First-principles data

With HSE06+D3, we obtain for orthorhombic GaTeCl in Pnnm a net magnetic moment μ of 0.00 μB/atom.
With DFT-r2SCAN, we obtain for tetragonal ScZrFe4Si4 in P4/mmm a net magnetic moment μ of 1.00 μB/atom.
With DFT-r2SCAN, we obtain for trigonal ordered NbSe0.5S1.5 in P-3m1 a net magnetic moment μ of 0.00 μB/atom.
With DFT-r2SCAN, we obtain for tetragonal BaMg(O2)2 in I4_1/amd a net magnetic moment μ of 0.00 μB/atom.
Calculations on orthorhombic CsPd2AuTe4 in Cmmm with DFT-PBE yield a net magnetic moment μ of 0.00 μB/atom.
Calculations on NaCaAs in P4/nmm with r2SCAN+rVV10 yield a net magnetic moment μ of 0.00 μB/atom.
Calculations on TiRh3H in Pm-3m with DFT-r2SCAN yield a net magnetic moment μ of 0.00 μB/atom.
Calculations on monoclinic Ho2Mo2C3 in C2/m with DFT-r2SCAN (remark: 4f moments left out) yield a net magnetic moment μ of 0.00 μB/atom.